According to transition-state theory on HSE06-D3(BJ)//r²SCAN+rVV10, Hf(NO3)4 adsorbed on a full inhibitor layer of (dimethylamino)trimethylsilane (bound by SiMe3(NMe2) + H* → SiC3H9* + C2H7N; 2.5 per nm²) on a-HfO2 with an OH site density of 6.7 sites/nm² (10 Pa gas pressure, 1.19 nm² cell) (remark: not checked against measurements; it binds more strongly between the inhibitors; one patch of a glass that a learned potential made; rates may be too high at low temperature; with estimated vibrations) has a log₁₀ of the equilibrium fractional surface coverage of the undissociated molecule at 250 °C, reactions excluded of -8.1.

According to transition-state theory on optB88-vdW//r²SCAN+rVV10, (cyclopentadienyl)tris(dimethylamido)zirconium adsorbed on a full inhibitor layer of butanethiol (bound by BuSH → C4H9S* + ½ H2; 6.1 per nm²) on bare W(110) (1.48 nm² cell, gas at 10 Pa) (remark: not checked against measurements; with estimated vibrations) has a log₁₀ of the equilibrium fractional surface coverage of the undissociated molecule at 250 °C, reactions excluded of -9.3.